DFT results

With r²SCAN+rVV10, we obtain for a tetragonal PdHg(110)/cubic Au(111) junction a work of separation of 2.11 J/m², a shortest distance across of 2.70 Å and a contact potential of -0.651 eV.
Calculations on a hexagonal BN(0001)/monoclinic SrBi2O4(100) junction with r²SCAN+rVV10 yield a work of separation of 0.298 J/m², a shortest distance across of 3.34 Å and an interface dipole of -0.0351 eV.
Calculations on P42/mnm SnO2(100) on Pnma SrIn2O4(001) with r²SCAN+rVV10 yield a work of separation of 1.72 J/m², a shortest distance across of 2.02 Å and an interface dipole of 1.13 eV.
Calculations on a rhombohedral PdCoO2(01-12)/cubic ScNiSb(110) junction with r²SCAN+rVV10 (remark: this method failed a lab check: work of separation) yield a work of separation of 2.84 J/m².
Calculations on a cubic Pt(111)/cubic YAg(110) junction with r²SCAN+rVV10 yield a work of separation of 4.30 J/m², a shortest distance across of 2.60 Å and a contact potential of 2.43 eV.
Calculations on P6/mmm LaGa2(0001) on I41/amd YVO4(100) with r²SCAN+rVV10 (remark: this method failed a lab check: work of separation) yield a work of separation of 2.03 J/m².
Calculations on a cubic CoAl2O4(110)/tetragonal SnO2(100) junction with r²SCAN+rVV10 yield a work of separation of 2.16 J/m², a shortest distance across of 1.77 Å and an interface dipole of -0.252 eV.
With r²SCAN+rVV10, we obtain for P63/mmc Mo2GaC(0001) on P-4m2 Ga2AsP(112) [zincblende (110)] (remark: this method failed a lab check: work of separation) a work of separation of 3.20 J/m².
Calculations on a tetragonal CuBS2(101)/orthorhombic ZnO2H2(001) junction with r²SCAN+rVV10 yield a work of separation of 1.00 J/m², a shortest distance across of 1.46 Å and an interface dipole of -0.0395 eV.
Calculations on a cubic Ta(110)/cubic Cu(111) junction with r²SCAN+rVV10 yield a work of separation of 4.09 J/m², a shortest distance across of 2.50 Å and a contact potential of 0.0270 eV.
With r²SCAN+rVV10, we obtain for an orthorhombic Bi2TeO6(010)/cubic ZnS(100) junction a work of separation of 1.64 J/m², a shortest distance across of 2.00 Å and an interface dipole of -1.64 eV.
Calculations on P63/mmc Er(10-10) on P63/mmc Al5C3N(0001) with r²SCAN+rVV10 (remark: this method failed a lab check: work of separation) yield a work of separation of 1.46 J/m².
With r²SCAN+rVV10, we obtain for a hexagonal Si3N4(11-20)/tetragonal ZnSnAs2(101) junction a work of separation of 2.07 J/m², a shortest distance across of 1.88 Å and an interface dipole of 0.582 eV.
With r²SCAN+rVV10, we obtain for a tetragonal ZrSiSe(001)/orthorhombic Sr2GeSe4(010) junction, fit 2 (remark: this method failed a lab check: work of separation) a work of separation of 0.317 J/m².
Calculations on Al3Sc(111) on Ti-ended Ti2SnC(0001) (211 MAX structure) with r²SCAN+rVV10 yield a work of separation of 3.55 J/m², a work of adhesion (at most twice the metal's surface energy) of 3.00 J/m², a contact angle of 0 degrees and a spacing of 2.44 Å.
With r²SCAN+rVV10, we obtain for a hexagonal Ti2AlC(0001)/hexagonal Zr(10-10) junction a work of separation of 3.75 J/m², a shortest distance across of 2.77 Å and a contact potential of 0.939 eV.